Experimentally, NiO (R-3m) has an ordered moment of 1.8 μB (NaCl type, rhombohedrally distorted, for Ni). According to r2SCAN, NiO (R-3m) has a largest spin moment on one atom of 1.592 μB.
At the r2SCAN level, the (100) surface of ZrNbSn (I4/mmm) (8.0 Å film) shows a density of states within about 0.2 eV of the Fermi level of 1.168 states/eV per atom.
According to PBEsol, the (110) surface of NiCuAl2 (Fm-3m) (6.2 Å film) (remark: doubtful) has a density of states within about 0.2 eV of the Fermi level of 0.442 states/eV per atom.
According to r2SCAN, Fe3Mn2Ni8Pt3 (Pm) has a density of states within about 0.4 eV of the Fermi level of 0.613 states/eV per atom, a spin polarisation near the Fermi level of -47.18 % and a largest spin moment on one atom of 3.848 μB.
At the HSE06 level, the (11-20) surface of Sc4InSnC2 (P-6m2) (5.0 Å film) shows a work function of 3.33 eV.
At the BEEF-vdW level, a Cu-on-Mg substitution (CuMg) (site 3 of 3) in AlMg2Pt3 (Cmmm) (sublattice concentration 1/12) shows a density of states within about 0.4 eV of the Fermi level of 0.257 states/eV per atom.
At the HSE06 level, the (11-20) facet of BaGe2Pd (R-3m) (8.6 Å thin film) shows a work function of 3.21 eV.
At the HSE06 level, the (100) facet of Ag2CaGeS4 (I222) (6.8 Å thin film) shows an ionization potential of 6.44 eV.
At the r2SCAN level, neutral Ga on the P site (GaP) (next to 4 Ga) in Ga4InP4Sb (Imm2) (30-atom host supercell) shows a mean outward shift of the defect site's first shell of neighbours of 0.024 Å and a largest shift of a host atom of 0.106 Å.
At the r2SCAN level, a neutral vacant Co site (VCo) in C4CoCsO4 (I-4) (40 atoms per supercell, pure elements as reference) shows a defect formation energy of 5.24 eV.
At the r2SCAN level, a film, in (11-20) orientation, of AlCoCu2 (~8 Å thick, outermost Al replaced by Ti) (remark: doubtful) shows a net moment of 0.23 μB per atom.
At the DD-RSH-CAM level, a neutral vacant O site (Va_O) (next to 1 V) in HfO10V2W (P4) (28-atom host supercell) (remark: doubtful) shows a calculated widest gap near the Fermi level of 3.938 eV.
At the r2SCAN level, Ga2AlAsSe3 (Cm) shows a lattice constant a of 13.10 Å, a lattice constant b of 3.894 Å and a lattice constant c of 6.833 Å.
In the lab, Zr5NiSb3 (P63/mcm) shows a = 8.53, c = 5.773 Å (Hf5Sn3Cu type). According to r2SCAN, Zr5NiSb3 (P63/mcm) has a lattice constant a of 8.615 Å and a lattice constant c of 5.784 Å.
According to HSE06, F2HTl (I4/mcm) has a calculated band gap of 4.84 eV.
At the r2SCAN+D3(BJ)+SOC level, BiGePd (C2/m) shows a calculated band gap of 0.00 eV.
At the optB88-vdW level, neutral Sc on the Ir site (ScIr) in InIrNiSc (F-43m) (32-atom host supercell) shows a density of states within about 0.4 eV of the Fermi level of 0.639 states/eV per atom.
At the r2SCAN+D3(BJ)-ATM level, As substituting for Sn in antiperovskite Ca3SnO (Pm-3m) (1 in 8) (remark: doubtful) shows a net spin moment of the cell of 0.294 μB and a largest spin moment on one atom of 0.006 μB.
At the PET-OMat-S (machine-learned potential) level, Ni3Rh (Pm-3m) shows a shear modulus (Hill average) of 90.80 GPa, a Young's modulus (Hill average) of 236.3 GPa, an elastic constant C11 of 267.7 GPa, an elastic constant C12 of 162.9 GPa, an elastic constant C44 of 131.2 GPa and a Poisson's ratio (Hill average) of 0.301.
At the HSE06 level, Al2PdPt8 (C2/m) shows a calculated band gap of 0.00 eV.
According to r2SCAN, a Mn-on-Cu substitution (MnCu) (next to 8 Al, 5 Cu and 1 Ni) in Al5CoCu2Ni2 (P4mm) (sublattice concentration 1/8) has a substitution energy of -0.03 eV.
According to PET-OMAD-S (machine-learned potential), C3SiTaW (Cm) has a bulk modulus of 225 GPa.
According to r2SCAN+D3(BJ), a neutral interstitial Li atom (Li_i) in Se2Te (C2) (24-site supercell, μ_Te at the Te-rich limit) has a defect formation energy of -0.83 eV.
At the rVV10 level, HfPt2S2Se4 (C2/m) shows a calculated band gap of 0.48 eV.
At the r2SCAN level, the (110) facet of InRuSc (I4mm) (11.8 Å thin film) shows a work function of 4.16 eV.
At the TM level, C5Hf6 (R-3m) shows a density of states within about 0.4 eV of the Fermi level of 0.416 states/eV per atom.
According to HLE17, the (001) facet of Ge2Si (P2_1) (H-terminated 11.7 Å slab) has an ionization potential of 6.34 eV.
According to HSE06, Ti2V2ZnAlC2 (Imm2) (remark: doubtful: it includes the strain energy of another functional's geometry) has an energy of mixing from V4ZnAlC2 and Ti4ZnAlC2 in the P-6m2 structure of 2.250 meV/atom.
At the HSE06 level, tetragonal antiperovskite AsCr3N shows a net moment of 0.75 μB per atom.
According to vdW-DF2, a neutral interstitial O atom (O_i) in InLa4Zn2 (R-3m) (28-atom host supercell) has a density of states within about 0.4 eV of the Fermi level of 0.995 states/eV per atom.
At the PBEsol level, the (010) facet of GeSiSn (Imma) (H-terminated 6.3 Å slab) shows an ionization potential of 4.07 eV.
At the PBEsol level, LuGaO3 (R-3c) shows a median energy of the optical transitions of 8.640 eV.